{"compound": "pristine Ru(0001)", "system": "reaction HfCp2Cl2 → Hf(C5H5)2Cl* + Cl* (HfCp2Cl2 = dichlorobis(cyclopentadienyl)hafnium) at a full inhibitor layer of butanethiol (bound by BuSH → C4H9S* + ½ H2; 5.7 per nm²), less one molecule per cell,, 1.57 nm² surface unit cell", "method": "r2SCAN+rVV10", "remark": "its electronic state is in doubt", "Bader partial charge on the reacting Ru atom in the transition-state structure [e]": 0.13, "Bader partial charge on the reacting Hf atom in the transition-state structure [e]": 1.98, "Bader partial charge on the reacting Cl atom in the transition-state structure [e]": -0.63}
{"compound": "Ta2N", "space_group": "#162", "system": "oxygen at an interstitial site, another low-energy site, O with 4 Ta and 3 N neighbors, 1.64 Å from the nearest ideal Ta lattice position", "method": "r²SCAN", "closest O-Ta contact [Å]": 1.99, "closest O-N contact [Å]": 2.24}
{"compound": "isolated slab with 4 metal-atom layers built from bulk antipolar Pbca Hf0.5Zr0.5O2 in the (010) orientation", "system": "pristine surface, alternating planes of hafnium and zirconium, indexed using lattice parameters 10.0, 5.2 and 5.1 Å", "method": "r2SCAN+rVV10", "remark": "not checked against measurements", "cation interlayer distance d_1,2, counted from the surface and averaged over the two sides of the slab [Å]": 2.500, "cation interlayer distance d_2,3, counted from the surface and averaged over the two sides of the slab [Å]": 2.648}
{"compound": "gas-phase DEA pathway of SnH2(OH2) with SnH2⁻ as the ionic fragment and H2O as the neutral fragment", "method": "r2SCAN-D4//ωB97X-D3(BJ)", "remark": "not checked against measurements", "thermodynamic threshold (T = 0 K) [eV]": -0.80}
{"compound": "pristine W(110)", "system": "reaction Hf(NMe2)4 → Hf(NMe2)3* + NMe2* (Hf(NMe2)4 = tetrakis(dimethylamido)hafnium) at a full inhibitor layer of methanesulfonic acid (bound by MeSO3H → CH3SO3* + ½ H2; 6.1 per nm²), less one molecule per cell,, 1.48 nm² surface unit cell", "method": "rev-vdW-DF2//r2SCAN+rVV10", "remark": "not checked against measurements; a lower path may exist; from a constrained structure, not a true saddle; its electronic state is in doubt; the inhibitors move aside, over an unknown barrier", "activation energy Ea referenced to the adsorbed state [eV]": 3.56}
{"compound": "Si2N2O", "space_group": "Cmc21", "system": "Mn on Si's site, in its lowest form at each charge", "method": "HSE", "remark": "not checked against measurements", "relaxation volume in charge state -1 with the Fermi level at the valence band maximum [Å^3]": 10.1, "Ω_rel for q = -1 with EF at the conduction-band minimum [Å^3]": 0.8}
{"compound": "isolated V⁰–Cs⁰ atom pair", "system": "state: lowest found, energy reference: free atoms", "method": "scalar-relativistic r2SCAN", "remark": "not checked against measurements", "E_int at R = 0.3 Å [eV]": 7973.6, "E_int at R = 0.35 Å [eV]": 5394.8, "E_int at R = 0.4 Å [eV]": 3806.2, "E_int at R = 0.45 Å [eV]": 2760.9, "E_int at R = 0.5 Å [eV]": 2011.3, "E_int at R = 0.6 Å [eV]": 1095.9}
{"compound": "ionization of neutral Co(OH)2(H2O)4 in water yielding the Co(OH)3(H2O)⁻ anion, H⁺ and 2 H2O", "method": "ωB97M-V/SMD//B3LYP-D4 with no outer waters and a literature proton hydration energy", "remark": "this method missed its lab check; the method's mean absolute error on like measurements is 4.1 log units", "negative base-10 logarithm of the acid dissociation constant at 25 °C": 7.9, "standard Gibbs energy of reaction (ΔrG°) at 25 °C [kJ mol⁻¹]": 45.3}
{"compound": "clean α-Al2O3(0001)", "system": "C atom (in C5H5; bonded to H and 2 C; one of 4 alike) of reacted ZrCp(NMe2)3 (split into C6H18N3Zr (on Al and O) and C5H5 (on Al)), at a coverage of 0.73/nm²", "method": "PBEsol ΔSCF on r2SCAN+rVV10 geometries", "remark": "its lab check passed, but had no case like this; other products may be lower", "C 1s core ionization energy (relative to the vacuum level of the surface with no adsorbate, calibrated using one experimental peak) [eV]": 288.24}
{"compound": "hydroxylated wurtzite ZnO(0001) (5.6 bridging OH/nm²)", "system": "Ga atom (in C2H6GaO; bonded to O and C, and to 2 O of the surface) of the adsorbed product of the step O-GaEt2* + H2O → O-GaEt(OH)* + C2H6 (earlier: GaEt3 binds at O-H and loses Et as C2H6), at a coverage of 0.92/nm²", "method": "HSE06 ΔSCF on r2SCAN+rVV10 geometries", "remark": "its lab check passed, but had no case like this; the slab has an unscreened polarization field; the slab's own field lowers the top's lines by roughly 0.2 eV against the substrate's; its calibration, in a metal, may not carry over; the product may have lower forms", "Ga 2p3/2 core ionization energy (relative to the vacuum level of the surface with no adsorbate, calibrated using one experimental peak) [eV]": 1120.22}
{"compound": "low quartz (SiO2)", "system": "carbon at the silicon position neighboring carbon at the silicon position, charge +1, spin 1/2, about C1 symmetry, nucleus: O with 2 Si at 1.61 Å, 2.61 Å from the atom with the most spin", "method": "DD-PBE0 on HSE06 geometries", "isotropic ¹⁷O hyperfine constant A_iso [MHz]": -2.88, "oxygen-17 anisotropic hyperfine constant b, defined by A∥ = a + 2b [MHz]": -5.39, "¹⁷O CQ [MHz]": -5.53, "atomic spin population (Voronoi partitioning) [electrons]": 0.025}
{"compound": "organosilicate glass (SiCOH) with CH3/Si = 1/3 (Si30C10O55H30 model)", "system": "one CO2 molecule, saddle point at a single cell's diffusion bottleneck, whose center is 2.33 Å from the closest atom of the guest-free glass, closest contact d(O–H) = 2.23 Å", "method": "r2SCAN+rVV10", "remark": "the glass is a bond-switching model", "7th highest harmonic vibrational wavenumber of the guest in the rigid glass [cm⁻¹]": 70, "8th highest harmonic vibrational wavenumber of the guest in the rigid glass [cm⁻¹]": 50}
{"compound": "amorphous In-Ga oxide (In:Ga = 1:1)", "system": "Ga atom (bonded to 4 O; 2.94 Å from the defect) at interstitial H (charge -1; as a hydroxyl; nearest metals Ga at 2.4 Å, In at 2.6 Å, In at 2.7 Å, Ga at 2.8 Å and Ga at 2.9 Å)", "method": "HSE06 on r2SCAN geometries", "remark": "such values missed their lab check; a learned potential made the glass; the structure isn't a minimum in HSE06; metals trap two of the electrons, and in HSE06 such forms are almost never as stable as charge +1; includes a lasting rearrangement of the glass", "⁷¹Ga quadrupole coupling C_Q (eQV_zz/h) [MHz]": 16.5}
{"compound": "amorphous phase of Si4O5N2", "system": "one NH3 molecule", "method": "transition-state theory on r2SCAN+rVV10", "remark": "not checked against measurements; a learned potential made the glass; may hold only below about 10^-3 Pa; uncertain by an order of magnitude or more; a real film may be far more permeable; in some cells a lower path may be missing, or one of the path's saddles is unconfirmed, so the barrier may be too low", "log10 P (P in mol m⁻¹ s⁻¹ Pa⁻¹, dilute gas, 25 °C, median of 5 cells)": -33.5}
{"compound": "amorphous In-Ga-Zn oxide (In:Ga:Zn = 1:2:1)", "system": "O atom (bonded to 2 In, 1 Ga and 1 Zn at 1.84 to 2.47 Å), defect-free, quenched sample 3", "method": "HSE06 on r2SCAN geometries", "remark": "such values missed their lab check; a learned potential made the glass; the sign means little, as η is near 1", "electric quadrupole coupling constant C_Q of the O-17 nucleus [MHz]": -3.02}
{"compound": "a-Ga-Zn-O (cation ratio Ga:Zn = 1:5)", "system": "O atom (bonded to 3 Zn; to 4 Zn without the defect; 2.72 Å from the defect) at an O vacancy holding two H (charge +2; as one H on metal and a hydroxyl; the missing O was bonded to 2 Ga and 1 Zn; nearest metals Ga at 1.4 Å, Zn at 1.9 Å, Ga at 2.3 Å, Zn at 3.6 Å and Zn at 3.6 Å)", "method": "LAK on r2SCAN geometries", "remark": "such values missed their lab check; a learned potential made the glass; includes a lasting rearrangement of the glass", "electric quadrupole coupling constant C_Q of the O-17 nucleus [MHz]": 4.59}
{"compound": "interstitially incorporated Ag in amorphous Cu50Ta50", "system": "inserted into the largest voids, then relaxed, average over sites", "method": "r²SCAN", "remark": "this method missed its lab check; a learned potential made the glass; single hops understate the barrier to diffusion", "Em of the easiest single hop [eV]": 1.28}
{"compound": "clean (100)-oriented TiN surface", "system": "dicarbonyl(methylcyclopentadienyl)(nitrosyl)molybdenum adsorbed on a full inhibitor layer of bis(dimethylamino)dimethylsilane (bound by SiMe2(NMe2)2 → SiC4H12N* + C2H6N*; 1.1 per nm²), less one molecule per cell,, 1.78 nm² surface unit cell", "method": "transition-state theory on r2SCAN+rVV10", "remark": "not checked against measurements; its electronic state is in doubt; with estimated vibrations", "Arrhenius Ea for molecular desorption at 250 °C [eV]": 3.10, "log10 of the prefactor of molecular desorption in s⁻¹ at 250 °C": 20.5, "log10 of the molecular desorption rate constant in s⁻¹ at 150 °C": -16.4, "log10 of the molecular desorption rate constant in s⁻¹ at 250 °C": -9.3, "log10 of the molecular desorption rate constant in s⁻¹ at 350 °C": -4.6}
{"compound": "amorphous InGaZnO4 of low density (5.24 g/cm³)", "system": "O atom (bonded to 1 In, 1 Ga and 1 Zn; 3.88 Å from the defect) at an O vacancy (charge +2; the missing O was bonded to 1 In and 2 Ga; nearest metals Ga at 1.9 Å, Ga at 2.2 Å, In at 2.7 Å, Ga at 3.2 Å and Zn at 3.5 Å)", "method": "HSE06 on r2SCAN geometries", "remark": "such values missed their lab check; a learned potential made the glass", "electric quadrupole coupling constant C_Q of the O-17 nucleus [MHz]": 5.05}
{"compound": "amorphous HfO2 with 6.7 OH per 100 Å² of surface", "system": "reaction O-H* + PCl3 → O-PCl2* + HCl, 1.19 nm² surface unit cell", "method": "rev-vdW-DF2//r2SCAN+rVV10", "remark": "r2SCAN+rVV10 missed its lab check on barriers; one patch of a glass that a learned potential made; other bonds change too", "activation energy Ea referenced to the adsorbed state [eV]": 0.46, "transition-state energy relative to the separated reactants [eV]": -0.22}
{"compound": "isolated Rb⁰–Ta⁰ atom pair", "system": "different orbitals for different spins, lowest state found", "method": "scalar-relativistic r2SCAN", "⟨S**2⟩ at r = 1.4 Å": 6.02, "⟨S**2⟩ at r = 1.5 Å": 6.02, "⟨S**2⟩ at r = 1.6 Å": 6.03, "⟨S**2⟩ at r = 1.8 Å": 6.04, "⟨S**2⟩ at r = 2 Å": 6.06, "⟨S**2⟩ at r = 2.2 Å": 6.15}
{"compound": "clean platinum (111) surface", "system": "ordered monolayer of the thiol C4H10S (R-SH → RS* + ½ H2, R = butyl), 4.28 molecules per square nanometre, with 2 in the computational cell", "method": "rev-vdW-DF2", "remark": "this kind of calculation missed its lab check; such tilts were far too large", "average cant angle of the tails, measured from the surface normal [deg]": 41.5}
{"compound": "cubic Y2O3", "space_group": "Ia-3", "system": "Sb on Y's site, charge 0, on the Y site with 6 O at 2.28 Å, atom: Sb with 6 O at 2.14 to 2.52 Å, part of the defect", "method": "r²SCAN", "net Bader charge on Sb in the ground state [e]": 1.92}
{"compound": "bare Ru(0001) versus amorphous SiO2 with 4.1 OH per nm²", "system": "initial uptake of bis(ethylcyclopentadienyl)ruthenium after the inhibitor 1,3-dimethylimidazol-2-ylidene (100 Pa; a full layer wherever it stays), precursor at 10 Pa", "method": "transition-state theory on rev-vdW-DF2//r2SCAN+rVV10 (no better than guessing on published processes)", "remark": "this method missed its lab check on sticking probabilities; first steps on ideal surfaces, not a film's selectivity; one patch of a glass that a learned potential made; the limits are for a further step that takes 1 s or no time; the slab has a lower form; this approach missed its lab check on selectivity; uptake on Ru(0001) is rough; uptake on SiO2 is rough", "lower bound on the orders of magnitude by which uptake is faster on Ru(0001) than on SiO2 at 150 °C": -11.0, "orders of magnitude by which uptake on Ru(0001) is faster than on SiO2 at 150 °C, upper limit": -8.6}
{"compound": "a single Au adatom on Ta(110)", "system": "unreacted with the surface", "method": "r2SCAN+rVV10", "remark": "this method missed its lab check", "adatom binding energy Eb, free-atom reference (positive = bound) [eV]": 4.76}
{"compound": "reaction CO* → C* + O* on Ir(111) precovered with 3.9 CH per nm²", "system": "1.03 nm² surface supercell", "method": "rev-vdW-DF2", "C–O distance in the transition state, breaking bond [Å]": 1.93, "rigid-slab imaginary frequency at the first-order saddle point, given as a positive number [cm⁻¹]": 353, "Bader charge on the adsorbate in the transition state (net) [e]": -0.94, "ΔZPE‡ (forward) [eV]": -0.08}
{"compound": "cleavage of the silicon–chlorine bond by aqueous F⁻ on a halogen-etched silicon surface modeled as a SiH(SiH3)2–Cl cluster", "system": "3 additional explicit H₂O, etchant at 1 mol L⁻¹, associative reaction path", "method": "r2SCAN-D4/SMD//B3LYP-D4", "remark": "this method missed its lab check", "free energy of the pre-reaction complex with respect to the isolated reactants at 25 °C [kJ mol⁻¹]": 32.4, "free energy ΔG of the reaction intermediate referenced to infinitely separated reactants (adduct, 25 °C) [kJ mol⁻¹]": -25.5, "relative Gibbs energy of the post-reaction complex (25 °C, separated reactants as zero) [kJ mol⁻¹]": -30.9}
{"compound": "clean β-Si3N4(0001) surface", "system": "F atom (in F4W; bonded to W, and to Si of the surface) of reacted WF6 (split into F4W (on N and Si) and 2 × F (on Si)), at a coverage of 0.67/nm²", "method": "HSE06 ΔSCF on r2SCAN+rVV10 geometries", "remark": "not checked against measurements; the surface is metastable, as it has a lower form; other products may be lower", "F 1s binding energy minus that of F bonded to W in gaseous WF6 [eV]": -0.12}
{"compound": "C6H6-precovered Mo(110) (2.3 C6H6 per nm²) with adsorbed H2", "system": "1.75 nm² surface supercell", "method": "RPBE//rev-vdW-DF2", "remark": "the same calculation in rev-vdW-DF2 missed its lab check on clean surfaces", "ΔE_ads (negative for stable adsorption) [eV]": -0.15}
{"compound": "reaction RhO(MeCp)* → Rh(MeCp)* + O* on Rh(111)", "method": "harmonic transition-state theory on optB88-vdW//rev-vdW-DF2", "remark": "the same calculation in rev-vdW-DF2 missed its lab check on barriers", "log10 of the rate constant of the forward reaction in s⁻¹ at 200 °C": 11.5, "log10 of the rate constant of the forward reaction in s⁻¹ at 300 °C": 11.8, "log10 of the rate constant of the forward reaction in s⁻¹ at 400 °C": 12.0, "log10 of the reverse rate constant in s⁻¹ at 300 °C, per site at unit coverages": 9.3}
{"compound": "amorphous In-Ga-Zn oxide (In:Ga:Zn = 3:1:1)", "system": "O atom (bonded to 2 In and 1 Ga at 1.83 to 2.12 Å), defect-free, quenched sample 2", "method": "HSE06 on r2SCAN geometries", "remark": "such values missed their lab check; a learned potential made the glass", "electric quadrupole coupling constant C_Q of the O-17 nucleus [MHz]": 6.01}
{"compound": "MgO", "system": "copper at the magnesium position", "method": "HSE", "Cu–O nearest-neighbour bond length for charge +1 [Å]": 2.03, "copper displacement from the lattice site in the +1 charge state [Å]": 0.00, "Cu–O nearest-neighbour bond length for charge 0 [Å]": 2.06, "copper displacement from the lattice site in the 0 charge state [Å]": 0.00}